First-principles data

formula, space group, method, remark, excess enthalpy over a mechanical mixture of P4mm Cu3CdSn2O6 and P4mm Cu3ZnSn2O6 [meV atom⁻¹]
ordered Cu3Zn0.5Cd0.5Sn2O6, "I4mm, no. 107", BEEF-vdW, doubtful: it includes the strain energy of another functional's geometry, -9.963